DFT results

crystal  theory  remark  result
Fm$\bar{3}$m PbS(100) grown on I$\bar{4}$2d SiO$_2$(001)  r2SCAN+rVV10 with HSE06 band edges  -  valence-band edge of PbS above that of SiO$_2$ 4.09 eV; conduction-band edge of PbS above that of SiO$_2$ -3.30 eV
Fm-3m HfN(100) on I4/mmm Sr3Ti2O7(001)  r2SCAN+rVV10  this method failed a lab check: work of separation  ideal work of separation 1.35 J m-2
F-43m BeS(110) on P63/mmc WSe2(0001), fit 2  r2SCAN+rVV10 with HSE06 band edges  -  valence-band edge of BeS above that of WSe$_2$ -1.93 eV; conduction-band edge of BeS above that of WSe$_2$ 0.735 eV
I4$_1$/amd YSi$_2$(103)/P6$_3$/mmc GaSe(0001) junction  r2SCAN+rVV10  this method failed a lab check: work of separation  ideal work of separation 0.343 J m-2
Fm-3m LiI(110) on R-3c Al2O3(0001), fit 2  r2SCAN+rVV10  -  ideal work of separation 1.00 J m-2; shortest interfacial contact distance 1.89 angstrom; interfacial dipole shift 1.16 eV
rock salt-type MgO(001) with an Ir(001) overlayer  r2SCAN+rVV10  -  interface spacing 2.42 angstrom
P$\bar{4}$m2 Si$_3$Ge(112) [diamond structure (110)]/Pnma LaGaO$_3$(001) junction  r2SCAN+rVV10  -  ideal work of separation 1.91 J m-2; shortest interfacial contact distance 1.75 angstrom; interfacial dipole shift 2.16 eV
Sn-terminated orthorhombic perovskite-type CaSnO$_3$(010) with an Ir(111) overlayer  r2SCAN+rVV10 with HSE06 band edges  -  n-type SBH 1.85 eV